## K$_{2}$NaBi [P6$_{3}$/mmc, #194]
MACE-MPA-0 (machine-learned potential) results
remark: without LO-TO splitting
top optical phonon: 135 cm⁻¹

## Zr$_{2}$MoRh [P4/mmm, #123]
SCAN results
density of states within about 0.2 eV of the Fermi level: 0.855 states/eV per atom
mean Fermi velocity: 3.255 10⁵ m/s

## V$_{3}$WRu$_{2}$ [P4/mmm, #123]
SG4 results
volume: 13.5 Å³ per atom

## hexagonal Pd$_{2}$Ge [P$\bar{6}$2m, #189], under biaxial strain of +2% in the (0001) plane
r2SCAN+SOC results
volume: 15.1 Å³ per atom

## ZnAg$_{3}$ [Pmmm, #47], fixed MgAg$_{3}$ cell
PBEsol results
electron-phonon coupling constant λ: 0.343
electrons' mean free path at 300 K: 17.14 nm

## ordered In$_{0.5}$Al$_{0.25}$Ga$_{0.25}$P$_{0.5}$Sb$_{0.5}$ [Cm, #8], under biaxial strain of -2.4% in the (010) plane
AM05 results
calculated band gap: 0.61 eV

## ZrNbAs$_{2}$ [P$\bar{6}$m2, #187]
PBEsol results
volume: 18.8 Å³ per atom

## Y$_{2}$AgSn [Fm$\bar{3}$m, #225]
rev-vdW-DF2 results
energy of formation: -0.55 eV per atom